First-principles data

When ZrGe (space group Pnma) is calculated with r²SCAN, the E_form is -0.88 eV per atom.
We ran r²SCAN on BaLuHgF7 (space group No. 107) and found that its average volume per atom is 14.0 Å^3/atom.
When LiMgH2(BH4) (space group No. 2) is calculated with r²SCAN, the calculated smallest valence-to-conduction band separation at the same k-point is 4.18 eV.
When SrPtSi3 (space group No. 107) is calculated with r²SCAN+rVV10, the upper d-band edge (occupied states) is -2.47 eV.
When double perovskite Ba2YBiO6 (space group Fm-3m) is calculated with r²SCANh, the calculated Eg is 3.82 eV.
When Sr3TiO5 (space group No. 5) is calculated with r²SCAN, the E_form is -3.24 eV per atom.
We ran GGA-PBE on LiLuPt2 (space group No. 225) and found that its net magnetic moment μ is 0.00 μB per atom.
When Ti7W (space group No. 229) is calculated with r²SCAN, the mass per unit volume is 6.31 g/cm^3, the signed distance to the hull of all other phases (positive above) is 103 meV per atom, the E_coh is 5.01 eV per atom and the DOS at the Fermi level is 1.44 per eV per atom.
We ran r²SCAN on BaNiRuAs2 (space group P4/nmm) and found that its mass per unit volume is 7.12 g/cm^3, its signed distance to the hull of all other phases (positive above) is 6 meV per atom, its E_coh is 4.52 eV per atom and its DOS at the Fermi level is 0.65 per eV per atom.
We ran r²SCAN+U on Ba2CaCuFe2F14 (space group No. 15) and found that its spin polarisation of the current along its most favourable direction is 0.0 %, its largest altermagnetic splitting between spin-up and spin-down bands is 0.00 eV, its mean altermagnetic band splitting is 0.000 eV and its energy gain of the most stable altermagnetic configuration over the lowest non-altermagnetic one is -0.5 meV per magnetic atom.
When SnTe2S6 (space group No. 147) is calculated with r²SCAN+rVV10, the average volume per atom is 25.3 Å^3/atom.
When CoFeVO4 (space group No. 74) is calculated with r²SCAN, the mass per unit volume is 5.26 g/cm^3 and the E_coh is 5.54 eV per atom.